Simulation summary

Crystal  System  Method  Atoms-in-molecules (AIM) charge of one tin atom 4.7 Å from the defect's center [e]  Atoms-in-molecules (AIM) charge of one tin atom 4.9 Å from the defect's center [e]
cassiterite (tin(IV) oxide)  Ga incorporated on the Sn sublattice paired with Ta incorporated on the Sn sublattice, charge 0  r2SCAN  2.58  2.58